## reaction Mo((CH3)3CN)2Cl2(g) + 3 H2(g) → Mo(s) + 2 CH3CN(g) + 4 CH4(g) + 2 HCl(g)
r²SCAN+rVV10//rev-vdW-DF2 results
remark: this method missed its lab check, putting depositions too far uphill
electronic energy change of the reaction, ΔE: 1.45 eV
reaction free energy at 200 °C with each gas at 1 bar: -1.68 eV
reaction free energy at 300 °C with each gas at 1 bar: -2.31 eV
reaction free energy at 400 °C with each gas at 1 bar: -2.93 eV

## reaction PtCl2(CO)2(g) + 2 SiH3N(CH3)2(g) → PtSi(s) + 2 CH3NCH2(g) + SiCl2(g) + 2 CO(g) + 4 H2(g)
r²SCAN+rVV10//rev-vdW-DF2 results
remark: this method missed its lab check, putting depositions too far uphill
electronic energy change of the reaction, ΔE: 2.99 eV
reaction free energy at 200 °C with each gas at 1 bar: -1.36 eV
reaction free energy at 300 °C with each gas at 1 bar: -2.13 eV
reaction free energy at 400 °C with each gas at 1 bar: -2.91 eV

## the reaction TiCl4(g) + 9/2 SiH3Cl(g) → TiSi(s) + 3/2 SiHCl3(g) + 2 SiCl2(g) + 6 H2(g)
RPBE//rev-vdW-DF2 results
remark: this method missed its lab check, putting depositions too far uphill
electronic energy change of the reaction, ΔE: 2.87 eV
reaction free energy at 200 °C with each gas at 1 bar: 0.50 eV
reaction free energy at 300 °C with each gas at 1 bar: 0.06 eV
reaction free energy at 400 °C with each gas at 1 bar: -0.38 eV

## the reaction RuCp2(g) + 1/3 (CH3)3CNH2(g) → Ru(s) + 2 CpH(g) + 1/3 CH3CCH(g) + 1/3 HCN(g)
optB88-vdW//rev-vdW-DF2 results
remark: this method missed its lab check, putting depositions too far uphill
electronic energy change of the reaction, ΔE: 1.72 eV
reaction free energy at 200 °C with each gas at 1 bar: 0.38 eV
reaction free energy at 300 °C with each gas at 1 bar: 0.13 eV
reaction free energy at 400 °C with each gas at 1 bar: -0.11 eV

## the reaction 2 Ir(EtCp)(cod)(g) + 9 Al(CH3)3(g) → Ir2Al9(s) + 57/2 C2H4(g) + 9/2 H2(g), cod: 1,5-cyclooctadiene
optB88-vdW//rev-vdW-DF2 results
remark: this method missed its lab check, putting depositions too far uphill
electronic energy change of the reaction, ΔE: 12.73 eV
reaction free energy at 200 °C with each gas at 1 bar: -2.37 eV
reaction free energy at 300 °C with each gas at 1 bar: -5.21 eV
reaction free energy at 400 °C with each gas at 1 bar: -8.00 eV

## the reaction 13/4 [AlCl3]2(g) + TiI4(g) + 13/2 H2(g) → Al3Ti(s) + 13/4 AlCl2I(g) + 1/4 AlI3(g) + 13 HCl(g)
RPBE//rev-vdW-DF2 results
remark: this method missed its lab check, putting depositions too far uphill
electronic energy change of the reaction, ΔE: 14.76 eV
reaction free energy at 200 °C with each gas at 1 bar: 10.33 eV
reaction free energy at 300 °C with each gas at 1 bar: 9.43 eV
reaction free energy at 400 °C with each gas at 1 bar: 8.55 eV

## the reaction Ir(MeCp)(cod)(g) → Ir(s) + 37/4 C(s) + 19/4 CH4(g), cod: 1,5-cyclooctadiene
RPBE//rev-vdW-DF2 results
remark: this method missed its lab check, putting depositions too far uphill
electronic energy change of the reaction, ΔE: -5.00 eV
reaction free energy at 200 °C with each gas at 1 bar: -7.67 eV
reaction free energy at 300 °C with each gas at 1 bar: -8.16 eV
reaction free energy at 400 °C with each gas at 1 bar: -8.64 eV

## reaction 3 RhCl(PF3)2(g) + 11/2 SiH3CH3(g) → Rh3Si4(s) + 6 PF3(g) + 3/2 SiCl2(g) + 33/4 H2(g) + 11/2 CH3(g)
rev-vdW-DF2 results
remark: this method missed its lab check, putting depositions too far uphill
electronic energy change of the reaction, ΔE: 5.90 eV
reaction free energy at 200 °C with each gas at 1 bar: -3.26 eV
reaction free energy at 300 °C with each gas at 1 bar: -4.89 eV
reaction free energy at 400 °C with each gas at 1 bar: -6.53 eV